Formula & Symmetry & Theory & Formation energy [eV per atom] \\
\hline
Ca2ScOsO6 & P21/c & r²SCAN & -2.79 \\
GdWB$_{2}$ & Pnma, #62 & r²SCAN & -0.36 \\
La2FeAs4 & P21 & r²SCAN & -1.00 \\
Sc$_{3}$NbFe$_{2}$Si$_{4}$ & Cm, #8 & r²SCAN & -0.66 \\
RuRhAs & P4/nmm, #129 & r²SCAN & -0.23 \\
Ca$_{2}$YNi & Cmcm, #63 & r²SCAN & -0.17 \\
LiTaSiO$_{5}$ & Cc, #9 & r²SCAN & -2.98 \\
Sc$_{5}$NiBi$_{3}$ & P6$_{3}$/mcm, #193 & r²SCAN & -0.65 \\